{"formula": "GeSi6C", "sg": "Pm", "case": "Ge-site As, 1 in 4", "xc": "GFN1-xTB (tight binding)", "density of states within about 0.4 eV of the Fermi level [states/eV per atom]": 0.159}